{"formula": "LiCuHPS4", "sg": "P1", "xc": "WC", "remark": "doubtful: it includes the strain energy of another functional's geometry", "E_mix (ref. Cu2HPS4 and Li2HPS4, both P1) [meV/atom]": 0.328}